Ba4O6Zr (space group No. 167) was studied in DFT-r2SCAN, where its bulk over shear modulus equals 2.14, its longitudinal sound speed equals 4.73 km/s, its transverse sound speed equals 2.54 km/s, its mean sound speed equals 2.83 km/s, its Debye temperature equals 320 K and its minimum lattice thermal conductivity equals 0.78 W/(m K).
Within DFT-r2SCAN, N2STi4Zn (space group No. 187) (remark: metallic, and in good metals electrons carry most of the heat) is found to have a bulk over shear modulus of 1.49, a longitudinal sound speed of 7.72 km/s, a transverse sound speed of 4.60 km/s, a mean sound speed of 5.09 km/s, a Debye temperature of 652 K and a minimum lattice thermal conductivity of 1.7 W/(m K).
Al2CNV4 (space group No. 164) was studied in DFT-r2SCAN (remark: metallic, and in good metals electrons carry most of the heat), where its bulk over shear modulus equals 1.38, its longitudinal sound speed equals 8.60 km/s, its transverse sound speed equals 5.23 km/s, its mean sound speed equals 5.77 km/s, its Debye temperature equals 758 K and its minimum lattice thermal conductivity equals 2.1 W/(m K).
ScCo3B2 (space group P6/mmm) was studied in DFT-r2SCAN (remark: metallic, and in good metals electrons carry most of the heat), where its bulk over shear modulus equals 1.57, its longitudinal sound speed equals 7.91 km/s, its transverse sound speed equals 4.65 km/s, its mean sound speed equals 5.15 km/s, its Debye temperature equals 709 K and its minimum lattice thermal conductivity equals 2.0 W/(m K).
Within r2SCAN+U, FeLaO6TiZn (space group No. 7) is found to have a bulk over shear modulus of 2.44, a longitudinal sound speed of 6.18 km/s, a transverse sound speed of 3.18 km/s, a mean sound speed of 3.56 km/s, a Debye temperature of 462 K and a minimum lattice thermal conductivity of 1.3 W/(m K).
Within DFT-r2SCAN, HgZnS2 (space group R3m) is found to have a bulk over shear modulus of 3.00, a longitudinal sound speed of 3.97 km/s, a transverse sound speed of 1.91 km/s, a mean sound speed of 2.14 km/s, a Debye temperature of 226 K and a minimum lattice thermal conductivity of 0.54 W/(m K).
AgCoF3 (space group No. 12) was studied in r2SCAN+U, where its bulk over shear modulus equals 4.88, its longitudinal sound speed equals 4.00 km/s, its transverse sound speed equals 1.60 km/s, its mean sound speed equals 1.82 km/s, its Debye temperature equals 228 K and its minimum lattice thermal conductivity equals 0.71 W/(m K).
Within DFT-r2SCAN, FePd6Bi (space group P4/mmm) (remark: metallic, and in good metals electrons carry most of the heat) is found to have a bulk over shear modulus of 3.14, a longitudinal sound speed of 4.38 km/s, a transverse sound speed of 2.07 km/s, a mean sound speed of 2.33 km/s, a Debye temperature of 277 K and a minimum lattice thermal conductivity of 0.75 W/(m K).
Within DFT-r2SCAN, FeRuSiV (space group No. 216) (remark: metallic, and in good metals electrons carry most of the heat) is found to have a bulk over shear modulus of 2.57, a longitudinal sound speed of 6.53 km/s, a transverse sound speed of 3.31 km/s, a mean sound speed of 3.71 km/s, a Debye temperature of 480 K and a minimum lattice thermal conductivity of 1.4 W/(m K).
Within DFT-r2SCAN, Hf3N2Zn (space group No. 194) (remark: metallic, and in good metals electrons carry most of the heat) is found to have a bulk over shear modulus of 1.85, a longitudinal sound speed of 5.05 km/s, a transverse sound speed of 2.83 km/s, a mean sound speed of 3.15 km/s, a Debye temperature of 387 K and a minimum lattice thermal conductivity of 1.0 W/(m K).
Mn(HSO4)2 (space group P21/c) was studied in r2SCAN+U, where its bulk over shear modulus equals 1.79, its longitudinal sound speed equals 4.54 km/s, its transverse sound speed equals 2.57 km/s, its mean sound speed equals 2.85 km/s, its Debye temperature equals 370 K and its minimum lattice thermal conductivity equals 1.0 W/(m K).
Within DFT-r2SCAN, Au2Pd5Ta (space group No. 139) (remark: metallic, and in good metals electrons carry most of the heat) is found to have a bulk over shear modulus of 3.24, a longitudinal sound speed of 4.23 km/s, a transverse sound speed of 1.98 km/s, a mean sound speed of 2.23 km/s, a Debye temperature of 264 K and a minimum lattice thermal conductivity of 0.72 W/(m K).
Within DFT-r2SCAN, AlAsO4 (space group No. 109) is found to have a bulk over shear modulus of 1.53, a longitudinal sound speed of 9.23 km/s, a transverse sound speed of 5.46 km/s, a mean sound speed of 6.04 km/s, a Debye temperature of 866 K and a minimum lattice thermal conductivity of 2.6 W/(m K).
Within r2SCAN+U, rutile NiF2 (space group P42/mnm) is found to have a bulk over shear modulus of 2.88, a longitudinal sound speed of 6.17 km/s, a transverse sound speed of 3.01 km/s, a mean sound speed of 3.38 km/s, a Debye temperature of 450 K and a minimum lattice thermal conductivity of 1.4 W/(m K). Experimentally, it has a longitudinal speed of sound of 6.147 km/s (rutile, 300 K, isotropic Hill average from single-crystal elastic constants, ultrasonic pulse), a transverse speed of sound of 3.088 km/s (rutile, 300 K, isotropic Hill average from single-crystal elastic constants, ultrasonic pulse) and a Debye temperature of 461.9 K (rutile, 300 K, from elastic constants, from Hill average sound velocities at room temperature, ultrasonic pulse).
Within r2SCAN+U, Ag2FeO4Sc (space group No. 164) is found to have a bulk over shear modulus of 3.59, a longitudinal sound speed of 5.68 km/s, a transverse sound speed of 2.56 km/s, a mean sound speed of 2.89 km/s, a Debye temperature of 364 K and a minimum lattice thermal conductivity of 1.1 W/(m K).
Within r2SCAN+rVV10, Al2Se2Te (space group No. 109) is found to have a bulk over shear modulus of 1.40, a longitudinal sound speed of 3.72 km/s, a transverse sound speed of 2.25 km/s, a mean sound speed of 2.48 km/s, a Debye temperature of 243 K and a minimum lattice thermal conductivity of 0.49 W/(m K).
O2SScY (space group No. 99) was studied in DFT-r2SCAN, where its bulk over shear modulus equals 2.77, its longitudinal sound speed equals 6.41 km/s, its transverse sound speed equals 3.17 km/s, its mean sound speed equals 3.56 km/s, its Debye temperature equals 412 K and its minimum lattice thermal conductivity equals 1.1 W/(m K).
Within DFT-r2SCAN, AgReO4 (space group I41/a) is found to have a bulk over shear modulus of 3.74, a longitudinal sound speed of 3.03 km/s, a transverse sound speed of 1.35 km/s, a mean sound speed of 1.52 km/s, a Debye temperature of 188 K and a minimum lattice thermal conductivity of 0.55 W/(m K).
HfPTa2 (space group No. 63) was studied in DFT-r2SCAN (remark: metallic, and in good metals electrons carry most of the heat), where its bulk over shear modulus equals 1.82, its longitudinal sound speed equals 4.98 km/s, its transverse sound speed equals 2.80 km/s, its mean sound speed equals 3.12 km/s, its Debye temperature equals 360 K and its minimum lattice thermal conductivity equals 0.88 W/(m K).
Within DFT-r2SCAN, S4SrY2 (space group No. 62) is found to have a bulk over shear modulus of 1.86, a longitudinal sound speed of 5.36 km/s, a transverse sound speed of 3.00 km/s, a mean sound speed of 3.34 km/s, a Debye temperature of 341 K and a minimum lattice thermal conductivity of 0.75 W/(m K).
Within DFT-r2SCAN, PdPt4Rh4 (space group No. 139) (remark: metallic, and in good metals electrons carry most of the heat) is found to have a bulk over shear modulus of 2.30, a longitudinal sound speed of 4.74 km/s, a transverse sound speed of 2.49 km/s, a mean sound speed of 2.78 km/s, a Debye temperature of 338 K and a minimum lattice thermal conductivity of 0.90 W/(m K).
Sr2NiAu (space group Amm2) was studied in DFT-r2SCAN (remark: metallic, and in good metals electrons carry most of the heat), where its bulk over shear modulus equals 1.88, its longitudinal sound speed equals 3.18 km/s, its transverse sound speed equals 1.78 km/s, its mean sound speed equals 1.98 km/s, its Debye temperature equals 195 K and its minimum lattice thermal conductivity equals 0.41 W/(m K).
Within DFT-r2SCAN, Ir2TaZn (space group No. 47) (remark: metallic, and in good metals electrons carry most of the heat) is found to have a bulk over shear modulus of 2.41, a longitudinal sound speed of 4.80 km/s, a transverse sound speed of 2.48 km/s, a mean sound speed of 2.78 km/s, a Debye temperature of 337 K and a minimum lattice thermal conductivity of 0.90 W/(m K).
Within DFT-r2SCAN, olivine-type Ca2S4Si is found to have a bulk over shear modulus of 2.20, a longitudinal sound speed of 5.70 km/s, a transverse sound speed of 3.04 km/s, a mean sound speed of 3.39 km/s, a Debye temperature of 347 K and a minimum lattice thermal conductivity of 0.77 W/(m K).